First-principles data

compound  space group  theory  remark  pressure shift rate of the highest-frequency vibrational mode [cm-1/GPa]  Grüneisen parameter of the highest-frequency mode  smallest Gruneisen parameter of phonon modes at 50 cm-1 and above  incompressibility [GPa]  expt.
ZrRhP  #62  r²SCAN  -  3.4  1.94  1.56  209  -
EuCuAs  #194  r²SCAN  -  5.7  1.74  -0.1  67  -
CsScCl<sub>3</sub>  #194  r²SCAN+rVV10  In frozen waves, with the same functional and other k-points, the mode nearest to the one at 273 cm⁻¹ lies at 291, so that frequency is doubtful  8.4  0.61  0.4  22  -
chalcopyrite AgInS<sub>2</sub>  #122  r²SCAN  -  5.8  1.05  -0.4  59  bulk modulus 54.1 GPa (chalcopyrite)